Simulation summary

PBE0-D3(BJ) gives gaseous ScCl3(SMe2) a shortest Sc-Cl distance (centre to ligand) of 2.295 Å, a longest Sc-Cl distance (centre to ligand) of 2.305 Å, a Sc-S distance (centre to ligand) of 2.612 Å, an intrinsic atomic orbital charge on the central Sc of 1.18 e and a Bader charge on the central Sc of 1.97 e.

ωB97X-D3(BJ) gives gaseous ScCl3(AsH3)⁻ (doublet, anion of: (arsine)trichloroscandium) a shortest Sc-Cl distance (center to ligand) of 2.406 Å, a longest Sc-Cl distance (center to ligand) of 2.438 Å, a Sc-As distance of 2.781 Å, a smallest As-Sc-Cl angle of 80 degrees, a largest As-Sc-Cl angle of 140 degrees and a smallest Cl-Sc-Cl angle of 113 degrees.

ωB97X-D3(BJ) predicts that gaseous ScCl3(NH3)⁻ (doublet, anion of: amminetrichloroscandium) has a shortest Sc-Cl distance (center to ligand) of 2.415 Å, a longest Sc-Cl distance (center to ligand) of 2.465 Å, a Sc-N distance of 2.377 Å, a smallest Cl-Sc-Cl angle of 110 degrees, a largest Cl-Sc-Cl angle of 133 degrees and a smallest Cl-Sc-N angle of 80 degrees.